Computed values

crystal  system  method  remark  quadrupole coupling C_Q of ¹⁷O [MHz]
amorphous In-Ga-Zn oxide (In:Ga:Zn = 2:2:1)  O atom (bonded to 1 In, 2 Ga and 1 Zn at 1.98 to 2.29 Å), defect-free, quenched sample 6  LAK on r2SCAN geometries  such values missed their lab check; a learned potential made the glass  -2.39